Task: estimate the r2SCAN result for Cu on the Si site at the (101) twin boundary in MnP-type NiSi (solute replacing Si at 3.2 Å from the GB plane, coverage of 1 atom per 1.01 nm²) (remark: not checked against measurements).
Answer: bulk-to-segregation-site energy difference for the solute, substitutional in bulk NiSi as reference (negative = exothermic segregation) -0.11 eV